DFT results

Zr(N(CH3)2)3Cp adsorbed on Al-terminated D023-ZrAl3(110) was studied in detailed balance with unit sticking on r2SCAN+rVV10//rev-vdW-DF2 (remark: the same calculation in rev-vdW-DF2 missed its lab check on binding energies), where its log10 of the rate constant for desorption in s⁻¹ at 200 °C equals 2.9, its log10 of the rate constant for desorption in s⁻¹ at 300 °C equals 6.1 and its log10 of the rate constant for desorption in s⁻¹ at 400 °C equals 8.3. Within detailed balance with unit sticking on rev-vdW-DF2, Cu(acac)2 adsorbed on Al-terminated θ-CuAl2(001) (acac: acetylacetonate) (remark: this method missed its lab check on binding energies; the surface itself rearranges) is found to have a log10 of the rate constant for desorption in s⁻¹ at 200 °C of -29.0, a log10 of the rate constant for desorption in s⁻¹ at 300 °C of -20.4 and a log10 of the rate constant for desorption in s⁻¹ at 400 °C of -14.5.